GGA-PBEsol gives randomly placed Ru atoms on Ta sites in Ta2N (P-3m1) (3.0 per 100 lattice sites, or 5% of the Ta sites) a typical spacing from one ruthenium atom to the closest other ruthenium atom of 3.56 Å, a typical nearest-neighbor distance from Ru to N of 2.32 Å, a typical nearest-neighbor distance from Ru to Ta of 2.57 Å, a typical spacing from one nitrogen atom to the closest other nitrogen atom of 3.02 Å, a typical nearest-neighbor distance from N to Ta of 2.15 Å and a typical spacing from one tantalum atom to the closest other tantalum atom of 2.94 Å.